monoclinic lithium alanate (LiAlH₄) (space group P2₁/c) | r2SCAN0 | volume 8.4 Å³ per atom
Co3Au2O6 (space group P-3m1) | r2SCAN+U | volume 10.6 Å³ per atom
SnGe (space group Pnnm) | r2SCAN | formation energy 0.03 eV per atom
monoclinic Zn₇FeScO₁₀ (space group Pm) | r2SCAN+U | formation energy -2.00 eV per atom
rhombohedral Tl₂PoTe₃ (space group R3̄m) | r2SCAN | shear modulus 9 GPa | Young's modulus 24 GPa
tetragonal Y₂NbPd₉ (space group P4/mmm) | r2SCAN | shear modulus 75 GPa | Young's modulus 195 GPa
Ca2PbTe3 (space group P4/nmm) | r2SCAN+rVV10 | formation energy -1.44 eV per atom
orthorhombic CrSi₃ (space group Pnma) | r2SCAN | density 4.36 g/cm³ | energy above competing phases 246 meV/atom | cohesive energy 4.33 eV/atom | states at Fermi level 0.32 per eV per atom
MgIn2Sn2Sb2 (space group R-3m), (01-15) surface | r2SCAN | surface energy 0.45 J/m²
tetragonal Mo₃Fe₁₀Al₂₀Si₆ (space group I4/mmm) | r2SCAN | calculated band gap 0.00 eV
orthorhombic potassium monophosphide (KP) (space group P2₁2₁2₁) | r2SCAN+rVV10 | bulk modulus 23 GPa
cubic K₄LiBi₁₁Fe₁₂O₃₈ (space group F4̄3m) | HSE06 | calculated band gap 2.33 eV
cubic MgAgGa₃Bi₄ (space group P4̄3m) | r2SCAN+rVV10 | density 7.10 g/cm³ | energy above competing phases 149 meV/atom | cohesive energy 2.61 eV/atom | states at Fermi level 0.11 per eV per atom
monoclinic WGa (space group C2/m) | r2SCAN | density 11.53 g/cm³ | energy above competing phases 86 meV/atom | cohesive energy 5.37 eV/atom | states at Fermi level 0.19 per eV per atom
tetragonal FeCoAl₄ (space group P4/mmm) | PBEsol (remark: the magnetic order is undecided) | largest atomic moment 0.37 μB | magnetisation 0.05 T | size of the spin polarisation at Fermi level 71 % | lead of parallel spins over the best other order 0.0 meV per magnetic atom
monoclinic MnCoIrSi (space group C2) | r2SCAN | volume 12.6 Å³ per atom
orthorhombic TaPtCu (space group Imm2), (110) facet | r2SCAN | surface energy 1.90 J/m²
monoclinic Ag₂GeRuS₄ (space group P2/m), spin polarization neglected | r2SCAN+rVV10 | formation energy -0.34 eV per atom
Ba3CS (space group C2/m) | r2SCAN | formation energy -0.94 eV per atom
tetragonal BaTi₂O₄ (space group P4/mmm) | r2SCAN+U | volume 12.5 Å³ per atom
NiAlS2 (space group I212121), double counting: fixed, bands: pbesol, kelvin: 600 | PBEsol+DMFT at 600 K with a fixed double counting, paramagnetic | paramagnet's gap by DMFT 1.8 eV | paramagnet's largest lasting local moment along one axis by DMFT 0.93 μB | largest instantaneous local moment along one axis by DMFT 1.04 μB
tetragonal CdTh₅Se₄ (space group I4/m) | HSE06 | bulk modulus in HSE06 95 GPa | shear modulus in HSE06 27 GPa | Young's modulus in HSE06 73 GPa
rhombohedral Ca₅CAs₂ (space group R3̄m) | r2SCAN | volume 23.9 Å³ per atom
triclinic HfSe₆(P₂Se₆) (space group P1) | r2SCAN+rVV10 | magnetic moment 0.00 μB per atom